Simulation summary

crystal  case  theory  remark  overall ΔE per removed atom [eV]
α-AlF3(11-20) surface  reaction Al* + 3 F* + Ga(NMe2)3(g) → Al vacancy + AlF2(NMe2)(g) + GaF(NMe2)2(g) at a top Al atom (originally bonded to 5 F), 1.39 nm² slab cell  HSE06-D3(BJ)//r2SCAN+rVV10  r2SCAN+rVV10 missed its lab check on which materials etch  4.06